Simulation summary

According to HSE, an O vacancy near the interface of Hf0.5Zr0.5O2/SiO2 on Si(001) (1.3 Å into the amorphous SiO2 from interface 4, the lower (001) face of Si against SiO2, at a site bonded to 2 Si) (remark: one site in one model; this method missed its lab check) has a Fermi contact coupling of 29Si at the atom carrying the most spin, charge state +1 of -399.7 MHz.